Calculated properties

A neutral O vacancy in Ca2ScNbO6 (space group P21/c) was studied in DFT (r2SCAN), where its change in total cell magnetization due to one vacancy equals 0.00 μ_B.
A neutral O vacancy in InIrO4 (space group P2/c) was studied in DFT (r2SCAN), where its change in total cell magnetization due to one vacancy equals 0.53 μ_B.
A neutral Se vacancy in Ag2SnTe2Se (space group Cmc21) was studied in r²SCAN+rVV10, where its change in total cell magnetization due to one vacancy equals 0.00 μ_B.
Within r²SCAN+rVV10, a neutral missing antimony atom (v_Sb) in orthorhombic BiSbSe3 (space group Pnma) is found to have a change in total cell magnetization due to one vacancy of 1 μ_B.
A neutral missing selenium atom (v_Se) in InSiSe3 (space group P-31m) was studied in HSE06+D3, where its change in total cell magnetization due to one vacancy equals 0.00 μ_B.
A neutral N vacancy in YWN3 (space group C2/c) was studied in DFT (r2SCAN), where its change in total cell magnetization due to one vacancy equals 1 μ_B.
A neutral missing oxygen atom (v_O) in Cu3Nb2O8 (space group P-1) was studied in r²SCAN+rVV10, where its change in total cell magnetization due to one vacancy equals 2 μ_B.
Within DFT (r2SCAN), a neutral missing aluminum atom (v_Al) in Ta4AlC3 MAX phase is found to have a change in total cell magnetization due to one vacancy of 0.00 μ_B.
Within r²SCAN+rVV10, a neutral In vacancy in Bi2In2Se5 (space group P-3m1) is found to have a change in total cell magnetization due to one vacancy of 0.00 μ_B.
Within DFT (r2SCAN), a neutral O vacancy in Pb2IrO6 (space group Pnnm) is found to have a change in total cell magnetization due to one vacancy of 0.10 μ_B.
A neutral N vacancy in HfTi4N6 (space group Cmcm) was studied in DFT (r2SCAN), where its change in total cell magnetization due to one vacancy equals 0.00 μ_B.
Within r²SCAN+U, a neutral missing oxygen atom (v_O) in NiSnO3 (space group R-3) is found to have a change in total cell magnetization due to one vacancy of 0.00 μ_B.
Within DFT (r2SCAN), a neutral missing cadmium atom (v_Cd) in KAuCd2 (space group R3m) is found to have a change in total cell magnetization due to one vacancy of 0.00 μ_B.
A neutral missing oxygen atom (v_O) in LiCuTa2O6 (space group R3) was studied in DFT (r2SCAN), where its change in total cell magnetization due to one vacancy equals 0.00 μ_B.
Within r²SCAN+U, a neutral V vacancy in VO (space group Pmmn) is found to have a change in total cell magnetization due to one vacancy of 2.14 μ_B.
Within DFT (r2SCAN), a neutral Fe vacancy in Fe3Ir8 (space group C2/m) is found to have a change in total cell magnetization due to one vacancy of -3.11 μ_B.
Within DFT (r2SCAN), a neutral missing antimony atom (v_Sb) in Ce3Pd6Sb5 (space group Pmmn) is found to have a change in total cell magnetization due to one vacancy of 0.01 μ_B.
A neutral S vacancy in Cu2CdSnTe2S2 (space group Fmm2) was studied in DFT (r2SCAN), where its change in total cell magnetization due to one vacancy equals 0.00 μ_B.
Within DFT (r2SCAN), a neutral missing aluminum atom (v_Al) in MAX-phase Hf2AlC is found to have a change in total cell magnetization due to one vacancy of 0.00 μ_B.
Within DFT (r2SCAN), a neutral missing nitrogen atom (v_N) in Sr2ZnN2 (space group I4/mmm) is found to have a change in total cell magnetization due to one vacancy of 0.00 μ_B.
A neutral missing nitrogen atom (v_N) in Y3ZnN (space group Pnma) was studied in DFT (r2SCAN), where its change in total cell magnetization due to one vacancy equals 0.00 μ_B.
Within DFT (r2SCAN), a neutral missing palladium atom (v_Pd) in Gd5Pd2Sb (space group I4/mcm) is found to have a change in total cell magnetization due to one vacancy of 1.28 μ_B.
A neutral missing tellurium atom (v_Te) in TlAg2AlTe4 (space group I-4) was studied in r²SCAN+rVV10, where its change in total cell magnetization due to one vacancy equals 0.00 μ_B.
A neutral missing carbon atom (Va_C) in TaV2C (space group Cmcm) was studied in DFT (r2SCAN), where its change in total cell magnetization due to one vacancy equals 0.00 μ_B.